{"compound": "BiInNi", "space_group": "F-43m, #216", "system": "(1 1 0)-oriented surface, 11.2 Å thick", "method": "DFT (LDA)", "theoretical band gap [eV]": 0.0}
{"compound": "Be4GeLi8Sn3", "space_group": "P-43m, #215", "method": "HSEsol", "theoretical band gap [eV]": 0.3}
{"compound": "PbB2O3F2", "space_group": "P31m", "system": "sheet, 1 layer", "method": "HSEsol", "theoretical band gap [eV]": 5.2}
{"compound": "AgBaBiSe3", "space_group": "P2_1/m, #11", "system": "(0 1 0)-oriented surface, 4.3 Å thick", "method": "WC", "theoretical band gap [eV]": 1.8}